Crystal  Theory  Remark  Reaction energy at infinite separation of the adsorbed species [eV]
AlH3(a) → AlH2(a) + H(a) on the Cu(111) facet  r2SCAN+rVV10//rev-vdW-DF2  this method puts whole depositions too far uphill  -0.07